Calculated properties

crystal  space group  system  theory  result
Nb3Ti2  I4/mmm  -  r2SCAN  average volume per atom 18 Å3/atom
Cu2SiSe3  Cc  -  r2SCANh  theoretical bandgap 1.4 eV
columbite-type V2MgO6  -  -  derived from AMSET without the carriers' screening of phonons (r2SCAN's bands fitted to HSE06's, with spin-orbit coupling), and from the phonons' Boltzmann equation (r2SCAN)  ZT_max (n-type, T = 900 K, κph scaled from 300 K) 0.0451
Mn3Fe3Ga2  Pmmm  (112) surface  r2SCAN  surface energy σ 1.7 J m⁻²
Cd2MgSe3  Imm2  -  HSE06  theoretical bandgap 2.1 eV
V2Si2O7  P-1  -  Meep, on r2SCAN+rVV10 with the gap of HSE06  wire grid polarizer contrast ratio at 193 nm 5.8 dB; optical transmission through the wire-grid polarizer (WGP) at 193 nm 69 %
Sr2Ge3O8  P21/c  -  r2SCAN0  theoretical bandgap 6.1 eV
V2Ti2O7  P-1  -  r2SCAN+U  bulk modulus B0 204 GPa